Calculated properties

tetramanganese nitride (Mn4N) (Pm-3m, no. 221), Bi_{Mn} defect (12-fold site), with 6.25% bismuth by r2SCAN (remark: doubtful) => total spin magnetic moment of the cell 42.99 Bohr magnetons
MnFeIr4Ga8 (C2/m, no. 12) by PET-OMat-S (machine-learned potential) => Hill-averaged shear modulus GH 43.14 GPa, VRH Young's modulus 117.5 GPa, highest zone-center phonon frequency of the computed cell 249.8 cm-1, energy of mixing ΔE_mix (reference states: MnIr2Ga4 and FeIr2Ga4, both in space group R-3m) -1.098 meV per atom, ν (Hill average) 0.362, polycrystalline P-wave velocity 4.240 km/s